{"formula": "RbLaHf2O6", "sg": "R32", "xc": "DFT-r2SCAN", "calculated density [g/cm3]": 8.07, "cohesive energy [eV per atom]": 6.92}
{"formula": "ordered Sr0.5Ca0.5S", "sg": "P4/mmm", "xc": "DFT-HSE06", "magnetization M [Bohr magnetons per atom]": 0.00}
{"formula": "NiTi2N2", "sg": "I4/mmm", "xc": "DFT-r2SCAN", "magnetization M [Bohr magnetons per atom]": 0.00}
{"formula": "FeAu(CN)3", "sg": "P21/m", "xc": "DFT-r2SCAN", "V/N [Å3/atom]": 15.7}